We ran DFT (PBEsol) on a (10-10) slab of La3IrNi2Zn3 (about 12 Å thick (on the ordered crystal's own axes), with Sm for the outermost La) and found that its mean distance to the nearest neighbour is 2.680 Å, its height between the outermost atoms is 11.08 Å and its distance from a replaced site to the nearest atom of the rest of the film is 2.847 Å. We ran DFT (PBEsol) on a (001)-oriented surface of orthorhombic MgScNi in Cmcm, No. 63 (3.8 Å film) and found that its theoretical band gap is 0.0 eV. We ran BLYP on a (001)-oriented surface of orthorhombic molybdenum disilicide in Pnma, No. 62 (4.2 Å film) (remark: doubtful: it includes the strain energy of another functional's geometry) and found that its surface energy is 2.0 J/m2. We ran DFT (PBEsol) on a (11-20)-oriented surface of rhombohedral Cd3Zn2S2Te3 in R3m, No. 160 (8.5 Å film) and found that its surface energy is 0.2 J/m2. When a Fe atom occupying a Rh lattice site in cubic V6RhGa in Pm-3, No. 200 (1 in 4) is calculated with HSE06 hybrid DFT, the density of states within about 0.4 eV of the Fermi level is 0.664 states/eV per atom. We ran HSE06 hybrid DFT on tetragonal RhPt2Zn4 in I4/mmm, No. 139 (remark: doubtful: it relaxed to a cell whose proportions differ from the given one's by over 8%) and found that its density of states within about 0.4 eV of the Fermi level is 0.295 states/eV per atom. We ran HISS on C substituting for B in Sc3TlB in R-3m (1 in 7) and found that its density of states within about 0.4 eV of the Fermi level is 0.534 states/eV per atom. We ran DFT-LDA on the (010) surface of CdSiN2 in Pna21 (10.0 Å film) and found that its ionization potential is 6.0 eV. When a (110)-oriented surface of tetragonal Ba3MgAg2 in P4/mmm, No. 123 (8.6 Å film) is calculated with HSE06 hybrid DFT, the theoretical band gap is 0.0 eV. When a (110)-oriented surface of cubic Cs2NaTiBr6 in Fm-3m, No. 225 (15.4 Å film) is calculated with HSE06 hybrid DFT, the electron affinity is 3.9 eV. When a (111)-oriented surface of cubic YGa3 in Pm-3m, No. 221 (9.7 Å film) is calculated with r2SCAN meta-GGA, the density of states within about 0.2 eV of the Fermi level is 0.395 states/eV per atom. We ran MS-B86bl on cubic Zr2MoCu in Fm-3m, No. 225 and found that its density of states within about 0.4 eV of the Fermi level is 0.711 states/eV per atom.